rhombohedral TaS₂ (#166), atomically thin sheet, number of layers: 1
functional: optB88-vdW
density of electronic states g(E) within roughly 0.2 eV on either side of the Fermi level: 0.538 states/eV per atom

FeB-type YPt (Pnma), (010) surface, 4.5 Å film
functional: DFT-PBEsol
density of electronic states g(E) within roughly 0.2 eV on either side of the Fermi level: 0.604 states/eV per atom